DFT results

HISS predicts that a silicon monovacancy near the interface of Si3N4 with the (001) face of silicon (depth 2.5 Å in Si (interface 1), site coordinated by 4 Si) (remark: one site in one model; shallow levels aren't counted; includes a wider rearrangement of the stack; the carrier is trapped on other atoms nearby; its rebonding leaves an atom further out short of a bond) has a most stable defect charge state with the Fermi energy at the top of the silicon valence band of 1 e and a stable charge state at the Si CBM of -2 e.